A two-dimensional crystal of SnBiSbS₄ (bilayer, parallel stacking, S over Sb) was studied in DFT-LDA (remark: doubtful), where its electron affinity equals 5.42 eV.

Within DFT-LDA, a sheet of GaSe (two layers, parallel, Se over Se) is found to have an electron affinity of 4.34 eV.

A two-dimensional crystal of MoTe₂ (2L, θ = 0°, Te-over-hollow registry) was studied in rev-vdW-DF2 (remark: doubtful), where its electron affinity equals 4.01 eV.

A two-dimensional crystal of BiSbSTe₂ (two monolayers stacked with a 180° twist, tellurium above tellurium) was studied in r2SCAN+D4 (remark: doubtful), where its electron affinity equals 4.20 eV.

Within DFT (PBEsol), a sheet of WTe2 (two layers, parallel, Te over a hollow) (remark: doubtful) is found to have an electron affinity of 3.67 eV.

A two-dimensional crystal of MoSeTe (bilayer, parallel stacking, Te over Mo) was studied in HSE06@PBE (remark: doubtful), where its electron affinity equals 4.43 eV.

A two-dimensional crystal of MoSe₂ (bilayer, one layer rotated by 180°, Se at the hollow site) was studied in vdW-DF, where its electron affinity equals 4.06 eV.

A two-dimensional crystal of InTe (bilayer, 0° twist, Te atop Te) was studied in HSE06@PBE, where its electron affinity equals 3.68 eV.

Within rSCAN, a two-dimensional crystal of Ga₂SeS (bilayer, one layer rotated by 180°, S at the hollow site) (remark: doubtful) is found to have an electron affinity of 3.69 eV.

Within PBE+D3(BJ), a two-dimensional crystal of MoS₂ (two monolayers stacked with a 180° twist, sulfur above sulfur) is found to have an electron affinity of 4.15 eV.

A two-dimensional crystal of SnZnTe₂ (bilayer, one layer rotated by 180°, Te at the hollow site) was studied in PBEsol+D3 (remark: doubtful), where its electron affinity equals 5.38 eV.

A sheet of PtS2 (two layers, parallel, S over S) was studied in DFT-LDA, where its electron affinity equals 5.00 eV.

Within HSEsol, a sheet of ZrS2 (two layers, turned 180°, S over a deeper S) is found to have an electron affinity of 5.16 eV.

A two-dimensional crystal of Sb₂Se₃ was studied in optB88-vdW, where its electron affinity equals 5.10 eV.

Within DFT (r2SCAN), a two-dimensional crystal of MoSSe (bilayer, parallel stacking, Se over S) (remark: doubtful) is found to have an electron affinity of 5.14 eV.

Within rVV10, a two-dimensional crystal of Bi₂Te₂S (bilayer, parallel stacking, Te over S) is found to have an electron affinity of 4.68 eV.

A two-dimensional crystal of InGaS₂ (bilayer, one layer rotated by 180°, S at the hollow site) was studied in PBE+D3 (remark: doubtful), where its electron affinity equals 4.28 eV.

A two-dimensional crystal of WSe₂ (bilayer, one layer rotated by 180°, Se at the hollow site) was studied in DFT (r2SCAN), where its electron affinity equals 3.65 eV.

A sheet of Zn2PBr was studied in RPBE (remark: doubtful), where its electron affinity equals 3.73 eV.

Within DFT-LDA, a two-dimensional crystal of WSTe (bilayer, parallel stacking, S over W) (remark: doubtful) is found to have an electron affinity of 3.27 eV.

A two-dimensional crystal of GeSb₂S₄ was studied in DFT-LDA (remark: doubtful), where its electron affinity equals 5.29 eV.

Within PBE+D3(BJ), a two-dimensional crystal of Sb₂Se₂Te (two monolayers stacked with a 180° twist, selenium above selenium) is found to have an electron affinity of 4.58 eV.

Within HSE06@PBE, a two-dimensional crystal of WSeTe (2L, θ = 0°, Te-over-hollow registry) (remark: doubtful) is found to have an electron affinity of 4.03 eV.

A two-dimensional crystal of SnS₂ (bilayer, 180° twist, S on top of Sn) was studied in r2SCAN+rVV10, where its electron affinity equals 5.30 eV.